DFT results

formula & system & theory & remark & Fermi level below the valence band edge (undoped host with as many holes in jellium) [eV] \\
\hline
AlSb (F-43m) at a substitutional Ge doping level of 2.7×10²⁰ cm⁻³ (Sb-site dopant fraction x = 1.56%) & neutral dopant repeated periodically, cell clamped at the dopant-free r2SCAN+rVV10 lattice, SO coupling ignored & LAK on r2SCAN geometries & not checked against measurements & 0.115 \\